{"formula": "tetragonal LaY3P4", "sg": "I4/mmm", "case": "neutral antisite lanthanum on the yttrium sublattice (site 1 of 2), 32 atoms per supercell, pure elements as reference", "xc": "DFT-PBE", "formation enthalpy [eV]": 0.15}
{"formula": "tetragonal Cd", "sg": "I4/mmm", "case": "(110) facet, 13.6 Å thick layer", "xc": "DFT (LDA)", "remark": "doubtful: it includes the strain energy of another functional's geometry", "surface energy [J m-2]": 0.49, "measured": "Cd (phase not stated): mean surface energy 0.675 J/m² (563 to 573 K)"}
{"formula": "TiNbO4", "sg": "Imm2", "case": "(100) surface, 7.8 Å film", "xc": "DFT (LDA)", "remark": "doubtful: the average over energy may be far from the value at the Fermi level itself, and can even change the other way", "density of electronic states g(E) within roughly 0.2 eV on either side of the Fermi level [states/eV per atom]": 0.577}
{"formula": "rhombohedral PbF2", "sg": "R-3m", "case": "substitutional oxygen impurity at the fluorine site, 1-in-16 doping, with -3% equibiaxial strain parallel to (111)", "xc": "r2SCAN+rVV10", "remark": "doubtful: it includes the strain energy of another functional's geometry", "substitutional energy [eV]": 3.68}